Calculated properties

Boltzmann equation in r²SCAN predicts that Sc12Co6Al in Im-3 (temperature: 300) has a mean relative phonon linewidth at 300 K (BTE, r2SCAN) of 2.21 % and an off-diagonal share of the lattice thermal conductivity at 300 K from r2SCAN Boltzmann transport of 13.89 %.
Boltzmann equation in r²SCAN predicts that AlMn2 in I4/mmm (temperature: 300) has a mean relative phonon linewidth at 300 K (BTE, r2SCAN) of 0.85 % and an off-diagonal share of the lattice thermal conductivity at 300 K from r2SCAN Boltzmann transport of 0.81 %.